Computed values

We ran rev-vdW-DF2 on C2H5* on Ir(111) (remark: this method missed its lab check) and found that its formation energy w.r.t. CH4(g) + H2(g) is 0.78 eV.
We ran r2SCAN meta-GGA on interstitial O in non-crystalline In-Ga oxide of metal ratio In:Ga = 1:2 (at a site where it rests at charge 0 as a peroxide ion, with O bonded to Ga at 2.01 Å, Ga at 2.10 Å, In at 2.45 Å, and O bonded to Ga at 1.94 Å, In at 2.33 Å, Fermi level at the conduction band minimum, against ½O2) (remark: a learned potential made the glass; not checked against measurements, and a related check on crystals missed; a single hole may be bound too weakly; one site in one model) and found that its E^f (q = -1) is 0.04 eV.
When nitrogen incorporated in place of oxygen in an amorphous Ga-Zn-O network (Ga-to-Zn ratio of 1 to 1) (on a fourfold O site with Ga (1.92, 1.96 Å) and Zn (2.00, 2.21 Å) neighbors in the pristine host, Fermi energy at the conduction band edge, with respect to ½N2 and ½O2) is calculated with HSE06 (relaxed in HSE06) (remark: a learned potential made the glass; not checked against measurements, and a related check on crystals missed; one site in one model), the E^f (q = +1) is 6.81 eV, the E^f (q = 0) is 4.84 eV and the E^f (q = -1) is 3.11 eV.
When CH3N(CH2)CH2C(CH2)O* on Cu(111) is calculated with RPBE//rev-vdW-DF2 (remark: the same calculation in rev-vdW-DF2 missed its lab check), the E_form using CH4, H2O, NH3 and H2 gases as references is 8.67 eV.
When COOH adsorbed on Ru(0001) is calculated with optB88-vdW//rev-vdW-DF2 (remark: the same calculation in rev-vdW-DF2 missed its lab check), the formation energy relative to H2O(g), CH4(g) and H2(g) is 0.96 eV.
We ran HSE06 hybrid DFT on an O vacancy near the interface of amorphous Al2O3 on amorphous InGaZn4O7 (5.1 Å into the amorphous Al2O3 from interface 2, at a site bonded to 3 Al, Fermi level at the VBM of amorphous InGaZn4O7, against O2 molecules) (remark: one site in one model; not checked against measurements) and found that its defect formation energy E_f for q = +1 is 2.44 eV and its defect formation energy E_f for q = 0 is 5.90 eV.
We ran optB88-vdW//rev-vdW-DF2 on B2* on Rh(111) (remark: the same calculation in rev-vdW-DF2 missed its lab check) and found that its formation energy w.r.t. BH3(g) + H2(g) is -2.19 eV.
We ran HSE06 hybrid DFT on oxygen vacancy (V_O) in the vicinity of the Al2O3/Al0.25Ga0.75N(0001) interface (3.6 Å into amorphous Al2O3 from interface 1 (Ga face, (0001), of Al0.25Ga0.75N), site bonded to 3 Al, EF at the Al0.25Ga0.75N VBM, relative to O2 molecules) (remark: one site in one model; includes a wider rearrangement of the stack; not converged with the cell's size; not checked against measurements) and found that its defect formation energy E_f for q = +1 is 3.25 eV.
When one F atom replacing one O atom in a-InGaZnO4 (fourfold-coordinated O site, originally 1.86 Å from Ga, 2.17 Å from In, 2.18 and 2.19 Å from two Zn, Fermi level at the bottom of the conduction band, ½F2 and ½O2 as references) is calculated with HSE06 hybrid DFT (remark: a learned potential made the glass; not checked against measurements; one site in one model), the E^f (q = +1) is -0.88 eV and the E^f (q = -1) is 0.27 eV.
We ran r²SCAN+rVV10//rev-vdW-DF2 on Ti(NH3)CpCl2 adsorbed on N/Ti-terminated TiN(100) (remark: the same calculation in rev-vdW-DF2 missed its lab check; some starts fell apart, so it may be short-lived) and found that its reaction energy of formation from solid titanium and the gases CH4, HCl, NH3 and H2 is 0.16 eV.
We ran RPBE//rev-vdW-DF2 on CH2C(CH2)CCH on Ru/Si-terminated RuSi(110) (CsCl prototype) (remark: the same calculation in rev-vdW-DF2 missed its lab check) and found that its formation energy w.r.t. CH4(g) + H2(g) is 7.76 eV.
We ran RPBE//rev-vdW-DF2 on MoF2 on Si-terminated Mo3Si(110) (remark: the same calculation in rev-vdW-DF2 missed its lab check) and found that its formation energy relative to Mo(s), HF(g) and H2(g) is -0.89 eV.
We ran HISS on the +2 charge state of a peroxide created by self-trapping of holes in a-In-Ga-O (In-to-Ga ratio of 1 to 1) (within a few Å of a VBM O site (initial bond lengths: O–Ga 1.91 Å, O–In 2.04 and 2.13 Å), EF = E_CBM, vs. defect-free film) (remark: a learned potential made the glass; not checked against measurements, and a related check on crystals missed; one site in one model) and found that its E^f (q = +2) is 4.83 eV.
When star-C4 adsorbed on Mo(110) (star-C4: three bare carbon atoms around a fourth) is calculated with r²SCAN+rVV10//rev-vdW-DF2 (remark: the same calculation in rev-vdW-DF2 missed its lab check), the formation energy w.r.t. CH4(g) + H2(g) is 6.27 eV.
We ran r2SCAN meta-GGA on an interstitial O2 molecule in amorphous In-Ga-Zn oxide (In:Ga:Zn = 1:1:2) (at a site beside a void where it rests at charge 0 as a triplet O2 molecule, with O bonded to no metal, and O bonded to no metal, Fermi level at the conduction band minimum, against O2 gas) (remark: a learned potential made the glass; not checked against measurements, and a related check on crystals missed; without dispersion; one site in one model) and found that its E^f (q = 0) is 0.38 eV.
When Co(acac) adsorbed on Co(0001) (acac: acetylacetonate) is calculated with rev-vdW-DF2 (remark: this method missed its lab check), the formation energy taking Co(s), CH4(g), H2O(g) and H2(g) as the reference states is 4.95 eV.
We ran r²SCAN+rVV10//rev-vdW-DF2 on SiCl2SiCl3 on Co/Si-terminated CoSi2(110) (remark: the same calculation in rev-vdW-DF2 missed its lab check) and found that its formation energy relative to HCl(g), SiH4(g) and H2(g) is -5.69 eV.
When interstitial O atom in the vicinity of the a-Al2O3/a-InGa3Zn2O8 interface (6.4 Å into the amorphous InGa3Zn2O8 from interface 2, bonded to 1 O at charge +2, bonded to 1 Ga + 2 In + 1 Zn at charge -2, Fermi level at the VBM of amorphous InGa3Zn2O8, against O2 molecules) is calculated with r2SCAN meta-GGA (remark: one site in one model; not checked against measurements), the defect formation energy E_f for q = +2 is 0.35 eV and the defect formation energy E_f for q = +1 is 0.53 eV.
We ran r²SCAN+rVV10//rev-vdW-DF2 on CH3C(CH2)NH on Si-terminated NiSi2(111) (remark: the same calculation in rev-vdW-DF2 missed its lab check) and found that its formation energy relative to CH4(g), NH3(g) and H2(g) is 2.34 eV.
We ran r²SCAN+rVV10//rev-vdW-DF2 on the Mo2N(001) slab (β phase, Mo/N termination) with CHNH adsorbed (remark: the same calculation in rev-vdW-DF2 missed its lab check) and found that its formation energy relative to CH4(g), NH3(g) and H2(g) is 0.49 eV.
We ran DD-PBE0 on a-InGaZnO (In:Ga:Zn = 2:1:1) with one O atom replaced by N (on a fourfold O site with Zn (1.99, 2.02 Å) and In (2.15, 2.17 Å) neighbors in the pristine host, Fermi energy at the conduction band edge, with respect to ½N2 and ½O2) (remark: a learned potential made the glass; not checked against measurements, and a related check on crystals missed; a single hole may be bound too weakly; one site in one model) and found that its E^f (q = 0) is 4.96 eV.
We ran DD-PBE0 on an O vacancy holding one H in amorphous Ga2O3 (mean over sites, Fermi level at the conduction band minimum, against ½O2 and ½H2) (remark: a learned potential made the glass; not checked against measurements) and found that its E^f (q = +1) is 4.85 eV and its E^f (q = -1) is 3.88 eV.
When cyclo[CH(Si)CHCHCHCH] adsorbed on Mo/Si-terminated tetragonal MoSi2(110) is calculated with RPBE//rev-vdW-DF2 (remark: the same calculation in rev-vdW-DF2 missed its lab check), the formation energy relative to SiH4(g), CH4(g) and H2(g) is 6.42 eV.
We ran rev-vdW-DF2 on CHCHCHCHCH on Si-terminated Mo5Si3(110) (remark: this method missed its lab check) and found that its formation energy w.r.t. CH4(g) + H2(g) is 4.84 eV.
We ran r²SCAN+rVV10//rev-vdW-DF2 on CH2CCH on the Ni/Si-terminated NiSi(010) surface (b < a < c setting) (remark: the same calculation in rev-vdW-DF2 missed its lab check) and found that its formation energy w.r.t. CH4(g) + H2(g) is 2.66 eV.
We ran rev-vdW-DF2 on Ta(NH)Cl_ad on N-term. ε-TaN(10-11) (remark: this method missed its lab check) and found that its formation energy taking Ta(s), HCl(g), NH3(g) and H2(g) as the reference states is -3.30 eV.
When an intact O2 molecule in the interstitial space of amorphous In–Ga–Zn oxide (In/Ga/Zn = 4/2/3) (at a site beside a void where it rests at charge 0 as a triplet O2 molecule, with O bonded to Zn at 2.35 Å, and O bonded to Zn at 2.41 Å, Fermi level at the conduction band minimum, against O2 gas) is calculated with HSE06 hybrid DFT (remark: a learned potential made the glass; not checked against measurements, and a related check on crystals missed; without dispersion; one site in one model), the E^f (q = 0) is 1.52 eV, the E^f (q = -1) is 1.06 eV and the E^f (q = -2) is 1.30 eV.
We ran optB88-vdW//rev-vdW-DF2 on Ru(CH2C(CH)CH2) adsorbed on Al-terminated RuAl(100) precovered with 1.9 tmm per nm² (1.07 nm² cell, tmm: trimethylenemethane) (remark: the same calculation in rev-vdW-DF2 missed its lab check on clean surfaces) and found that its formation energy relative to Ru(s), CH4(g) and H2(g) is 4.57 eV and its change in E_ads with respect to the pristine surface (positive = less strongly bound) is -0.15 eV.
When surface-bound CH3CH on (210)-oriented HfSi (silicon termination, axial lengths b < c < a) is calculated with RPBE//rev-vdW-DF2 (remark: the same calculation in rev-vdW-DF2 missed its lab check), the formation energy w.r.t. CH4(g) + H2(g) is 1.86 eV.
We ran r²SCAN+rVV10//rev-vdW-DF2 on Ta(CH3O)2 on Al-terminated Al3Ta(110) (remark: the same calculation in rev-vdW-DF2 missed its lab check) and found that its formation energy taking Ta(s), CH4(g), H2O(g) and H2(g) as the reference states is 0.60 eV.